Computed values

We ran r²SCAN+rVV10 on C₁₄H₂₄O₂ [P2₁, monoclinic] and found that its effective hole mass parallel to b is 11 m0, its hole mass 14° off the c-axis is 12 m0 and its mh* (14° from a*) is 18 m0. When CoTeSe [P2₁3, cubic] is calculated with r²SCAN, the ΔEf is -0.23 eV per atom.